DFT results

r2SCAN+rVV10 run on Ti4O7 in P-1, Nb substituting for Ti (site 4 of 4), 1 in 16 (remark: doubtful: it includes the strain energy of another functional's geometry) finished: energy of substitution = 2.0 eV
SG4 run on IrCo2Cu2Al5 in C2/m, #12, Ga-on-Al substitution (next to 3 Al, 3 Co, 3 Cu and 2 Ir), substitution level 1/15 finished: energy of substitution = 0.3 eV
PBEsol run on YAuSi(11-20) slab in P-6m2, #187, 6.4 Å thin film finished: DOS near EF (about ±0.2 eV) = 0.655 states/eV per atom
r²SCAN run on FeIrPt6(100) slab in I4/mmm, #139, 9.6 Å thin film finished: surface energy σ = 2.3 J/m2